DFT results

- InGaZnO₄ in the amorphous phase, Ga atom (bonded to 4 O; to 6 O without the defect; 2.35 Å from the defect) at an O vacancy holding one H (charge +1; as H on metal; the missing O was bonded to 3 In and 1 Ga; nearest metals In at 1.9 Å, In at 2.1 Å, Ga at 2.4 Å, In at 2.4 Å and Ga at 3.3 Å): HSE06 on r2SCAN geometries (remark: such values missed their lab check; a learned potential made the glass; includes a lasting rearrangement of the glass) ⁷¹Ga quadrupolar coupling constant C_Q -16.7 MHz